Calculated properties

clean TiN(100) surface, Mo(CO)6 adsorbed on a full inhibitor layer of HCOOH (bound by HCOOH → CHO2* + ½ H2; 5.6 per nm²), less one molecule per cell,, 1.78 nm² supercell | rev-vdW-DF2//r2SCAN+rVV10 (remark: not checked against measurements; its electronic state is in doubt) | molecular adsorption energy, E(surface + molecule) − E(surface) − E(molecule) -0.71 eV
a-HfO2 (6.7 OH/nm²), tetrakis(dimethylamido)hafnium adsorbed on a full inhibitor layer of CF3C2H4SH (bound by CF3C2H4SH + OH* → C3H4SF3* + H2O; 3.3 per nm²), less one molecule per cell,, 1.19 nm² supercell | HSE06-D3(BJ)//r2SCAN+rVV10 (remark: not checked against measurements; one patch of a glass that a learned potential made) | molecular adsorption energy, E(surface + molecule) − E(surface) − E(molecule) -0.84 eV